Computed values

Compound; Case; Method; Remark; Result
the reaction Ru(EtCp)(dmpd)* → Ru(dmpd)* + (EtCp)* on Ru(0001) precovered with 7.5 CO per nm²; 1.59 nm² cell, dmpd: 2,4-dimethylpentadienyl; RPBE//rev-vdW-DF2; "a lower path may have been missed; any barrier to entering the layer is left out; the saddle is mainly another motion than the bond's breaking"; transition-state level on the energy profile, with the gas-phase reactant as zero 2.69 eV
Mo–(CH3)3CN bond scission in surface-bound Mo((CH3)3CN)2Cl2, yielding Mo((CH3)3CN)Cl2* and (CH3)3CN*, on a (110) molybdenum surface with 6.8 coadsorbed Cl atoms per nm²; supercell area of 1.75 nm²; rev-vdW-DF2; this method missed its lab check on clean surfaces' barriers; "transition-state level on the energy profile, with the gas-phase reactant as zero -1.25 eV; transition-state destabilisation relative to the clean surface, both energies referenced to the gas (positive = less stable) 3.85 eV"
splitting of Zn(C2H5)2* into Zn(C2H5)* and C2H5* on the (111) face of rhodium with preadsorbed fluorine at 9.9 × 10¹⁴ cm⁻²; supercell area of 1.01 nm²; r2SCAN+rVV10//rev-vdW-DF2; "the same calculation in rev-vdW-DF2 missed its lab check on clean surfaces' barriers; only an estimate, as no saddle converged; the slab's lower magnetic state isn't used; a reactant or product has no intact minimum"; transition-state level on the energy profile, with the gas-phase reactant as zero -3.21 eV